First-principles data

Task: estimate the MACE-MPA-0 (machine-learned potential) result for Al2Cu2FeMnTi2 (space group P-4m2) (remark: without LO-TO splitting).
Answer: highest optical phonon frequency at Γ 302 cm⁻¹

Task: estimate the r2SCAN+D3(BJ) result for C14H30Cl2N4O8 (space group P1) (at 3 gigapascals) (remark: doubtful: the cell isn't fully relaxed; without LO-TO splitting).
Answer: highest optical phonon frequency at Γ 3503 cm⁻¹

Task: estimate the PET-OMat-S (machine-learned potential) result for In2CuPd (space group P-6m2) (remark: without LO-TO splitting).
Answer: highest optical phonon frequency at Γ 185 cm⁻¹

Q: What does MACE-MPA-0 (machine-learned potential) give for NbZr2N (space group Immm) (remark: without LO-TO splitting)?
A: The highest optical phonon frequency at Γ is 537 cm⁻¹.

Task: estimate the PET-OMat-S (machine-learned potential) result for TlLa2NaSe4 (space group P2/m) (remark: without LO-TO splitting).
Answer: highest optical phonon frequency at Γ 160 cm⁻¹

Q: What does PBEsol give for Pb4Ni3Pt2 (space group P3m1) (remark: without LO-TO splitting)?
A: The highest optical phonon frequency at Γ is 234 cm⁻¹.

Task: estimate the r2SCAN result for NiCu3Ti2 (space group Cmmm) (remark: without LO-TO splitting).
Answer: highest optical phonon frequency at Γ 263 cm⁻¹

Task: estimate the PET-OMat-S (machine-learned potential) result for Mn5Ta4Ti (space group P4/mmm) (remark: without LO-TO splitting).
Answer: highest optical phonon frequency at Γ 317 cm⁻¹

Q: What does r2SCAN give for SrB6 (space group Pm-3m) ([110] axis strained by -2.25%, remaining dimensions unchanged) (remark: without LO-TO splitting)?
A: The highest optical phonon frequency at Γ is 1254 cm⁻¹.

Q: What does PET-MAD-S 1.6 (machine-learned potential) give for Ru5Nb3Ti2 (space group P4/mmm) (remark: without LO-TO splitting)?
A: The highest optical phonon frequency at Γ is 269 cm⁻¹.

Q: What does r2SCAN give for CsSbTe2 (space group R3m) (remark: without LO-TO splitting)?
A: The highest optical phonon frequency at Γ is 150 cm⁻¹.

Q: What does PET-MAD-S 1.6 (machine-learned potential) give for TaSc2Mg2 (space group I4/mmm) (remark: without LO-TO splitting)?
A: The highest optical phonon frequency at Γ is 242 cm⁻¹.

Q: What does vdW-DF2 give for Cs3Ag2I (space group P4/mmm) (remark: without LO-TO splitting)?
A: The highest optical phonon frequency at Γ is 72 cm⁻¹.

Task: estimate the PBEsol result for MgPbSeTe (space group P4mm) (remark: without LO-TO splitting).
Answer: highest optical phonon frequency at Γ 199 cm⁻¹

Task: estimate the PBEsol result for Ba5As2OTe (space group P4/mmm) (remark: doubtful: two programs disagree under PBEsol; without LO-TO splitting).
Answer: highest optical phonon frequency at Γ 271 cm⁻¹

Q: What does PBEsol give for InCdAsTe (space group R3m) (remark: without LO-TO splitting)?
A: The highest optical phonon frequency at Γ is 202 cm⁻¹.

Q: What does PET-OMat-S (machine-learned potential) give for PtRu2Ti (space group P4/mmm) (remark: without LO-TO splitting)?
A: The highest optical phonon frequency at Γ is 214 cm⁻¹.

Task: estimate the SevenNet-0 (machine-learned potential) result for an ultrathin sheet of SnSe (under an in-plane biaxial strain of +1.5%) (remark: without LO-TO splitting).
Answer: highest optical phonon frequency at Γ 154 cm⁻¹

Task: estimate the MACE-MPA-0 (machine-learned potential) result for SnMnAgTlI6 (space group R3) (remark: without LO-TO splitting).
Answer: highest optical phonon frequency at Γ 117 cm⁻¹

Task: estimate the PBEsol result for V5Hf (space group Cmmm) (remark: without LO-TO splitting).
Answer: highest optical phonon frequency at Γ 260 cm⁻¹

Task: estimate the MACE-MPA-0 (machine-learned potential) result for KRbS5 (space group Cm) (remark: without LO-TO splitting).
Answer: highest optical phonon frequency at Γ 470 cm⁻¹

Q: What does PBEsol give for Cu2SrO2 (space group I41/amd) (remark: without LO-TO splitting)?
A: The highest optical phonon frequency at Γ is 612 cm⁻¹.

Q: What does rigid-ion Morse (force field) give for Sc4Sr3O9 (space group R3) (remark: doubtful; without LO-TO splitting)?
A: The highest optical phonon frequency at Γ is 810 cm⁻¹.

Task: estimate the SevenNet-0+D3(BJ) (machine-learned potential) result for CsCdCO3H (space group P-6m2) (remark: doubtful: it relaxed to a cell whose proportions differ from the given one's by over 8%; without LO-TO splitting).
Answer: highest optical phonon frequency at Γ 1394 cm⁻¹

Q: What does PBEsol give for VMo4N4 (space group I4/m) (remark: without LO-TO splitting)?
A: The highest optical phonon frequency at Γ is 574 cm⁻¹.

Task: estimate the PBEsol result for Ni2KTe2 (space group I4/mmm) (remark: without LO-TO splitting).
Answer: highest optical phonon frequency at Γ 221 cm⁻¹

Task: estimate the SevenNet-l3i5 (machine-learned potential) result for La3Au2 (space group I4/mmm) (remark: doubtful: it relaxed to a cell whose proportions differ from the given one's by over 8%; without LO-TO splitting).
Answer: highest optical phonon frequency at Γ 105 cm⁻¹

Task: estimate the rVV10 result for VHf2Te6 (space group C2/m) (remark: without LO-TO splitting).
Answer: highest optical phonon frequency at Γ 209 cm⁻¹

Q: What does r2SCAN give for Zn2Cd3MgTe6 (space group P3m1) (remark: without LO-TO splitting)?
A: The highest optical phonon frequency at Γ is 278 cm⁻¹.

Q: What does PET-OMAD-S (machine-learned potential) give for Ga5NP2As2 (space group R3m) (remark: without LO-TO splitting)?
A: The highest optical phonon frequency at Γ is 572 cm⁻¹.

Q: What does PBEsol give for CuAg2SiSe4 (space group I-42m) (remark: without LO-TO splitting)?
A: The highest optical phonon frequency at Γ is 382 cm⁻¹.

Q: What does SevenNet-l3i5 (machine-learned potential) give for Zr2PbBaO6 (space group Pmm2) (remark: without LO-TO splitting)?
A: The highest optical phonon frequency at Γ is 671 cm⁻¹.